Simulation summary

- reaction TaCp(NH)(CO)* → TaCp(NH)* + CO* on N-terminated ε-TaN(10-11): rev-vdW-DF2 Ta-C bond length in the transition state (breaking bond) 3.34 angstrom, magnitude of the TS imaginary frequency with the slab atoms held fixed 188 cm-1, transition-state net Bader charge of the adsorbate -0.86 e, change in forward activation energy on including zero-point energy -0.06 eV